{"formula": "atomic H adsorbed on fluorinated bixbyite In2O3(111), with 10.1 F per nm²", "case": "adsorbate surface density 0.56 × 10¹⁸ m⁻²", "xc": "RPBE-D3//r2SCAN+rVV10", "remark": "not checked against measurements; a self-trapped state could be lower; the gap nearly closes, so it's sensitive to the cell and method; one of several forms of this termination", "E_ads (negative for stable adsorption) [eV]": -3.19, "binding energy relative to ½ H₂ (negative = more stable than ½ H₂) [eV]": -0.90}
{"formula": "SiH(NMe2)3 adsorbed on α-cristobalite SiO2(101) with 4.9 Si-CH3 per nm²", "case": "intact molecule, surface coverage 0.61 nm^-2", "xc": "HSE06-D3//r2SCAN+rVV10", "remark": "not checked against measurements", "E_ads (negative for stable adsorption) [eV]": -0.68}
{"formula": "Ir(CH2CHCH2)(CO)3 adsorbed on Al/Ir-terminated IrAl(110)", "xc": "r2SCAN+rVV10//rev-vdW-DF2", "remark": "the same calculation in rev-vdW-DF2 missed its lab check; some starts fell apart, so it may be short-lived", "adsorption energy (negative values indicate binding) [eV]": -4.06, "ΔE_form (ref. Ir(s), CH₄(g), H₂O(g), H₂(g)) [eV]": 6.83}
{"formula": "hexafluorobutadiene adsorbed on bare anatase TiO2(101)", "case": "intact molecule, surface coverage 0.86 nm^-2", "xc": "r2SCAN+rVV10", "remark": "not checked against measurements; at best metastable, as a reacted form is lower in r2SCAN+rVV10", "E_ads (negative for stable adsorption) [eV]": -0.86}
{"formula": "adsorbed H₂Se on amorphous Al₂O₃ at an OH coverage of 7.2 groups per nm²", "case": "intact molecule, surface coverage 0.90 nm^-2", "xc": "r2SCAN+rVV10", "remark": "not checked against measurements; one small patch, and a learned potential made the glass; the surface is metastable, as it has a lower form", "E_ads (negative for stable adsorption) [eV]": -0.58}
{"formula": "adsorbed HCl on Rh(111) with preadsorbed N at 6.0 atoms/nm²", "case": "slab cell with a surface area of 1.01 nm²", "xc": "rev-vdW-DF2", "remark": "this method missed its lab check on clean surfaces; the layer has a lower arrangement that the search missed", "adsorption energy (negative values indicate binding) [eV]": -0.54, "adsorption energy relative to that on the clean surface (positive = destabilized) [eV]": -0.22}
{"formula": "adsorbed H₂O on clean IrO₂(110)", "case": "intact molecule, surface coverage 0.83 nm^-2", "xc": "RPBE", "remark": "the same calculation in r2SCAN+rVV10 missed its lab check; the thin slab distorts", "E_ads (negative for stable adsorption) [eV]": -1.10}
{"formula": "benzene adsorbed on amorphous HfO2 with 6.7 OH per nm²", "case": "intact molecule, surface coverage 0.84 nm^-2", "xc": "r2SCAN+rVV10", "remark": "not checked against measurements; one small patch, and a learned potential made the glass", "E_ads (negative for stable adsorption) [eV]": -0.73}
{"formula": "Ru(101̄1) with adsorbed CH₃NC(CH₃)NCH₂", "xc": "rev-vdW-DF2", "remark": "this method missed its lab check", "adsorption energy (negative values indicate binding) [eV]": -3.80, "formation energy E_f with respect to gaseous CH₄, NH₃ and H₂ [eV]": 2.34}
{"formula": "tricarbonyl(2,3-dimethylbutadiene)ruthenium adsorbed on hydroxylated monoclinic ZrO2(-111), with 4.5 bridging OH per nm²", "case": "intact molecule, surface coverage 0.75 nm^-2", "xc": "ωB97M-V//r2SCAN+rVV10", "remark": "not checked against measurements", "E_ads (negative for stable adsorption) [eV]": -1.02}
{"formula": "MoO₂ surface species on a Mo₃Si(110) slab with silicon termination", "xc": "optB88-vdW//rev-vdW-DF2", "remark": "the same calculation in rev-vdW-DF2 missed its lab check", "adsorption energy (negative values indicate binding) [eV]": -5.75, "formation energy with Mo(s), H₂O(g) and H₂(g) as reference states [eV]": -1.77}
{"formula": "adsorbed HCOOH on Mo(110) with preadsorbed Cl at 8.0 atoms/nm²", "case": "slab cell with a surface area of 1.12 nm²", "xc": "rev-vdW-DF2", "remark": "this method missed its lab check on clean surfaces", "adsorption energy (negative values indicate binding) [eV]": -0.50, "adsorption energy relative to that on the clean surface (positive = destabilized) [eV]": 1.20}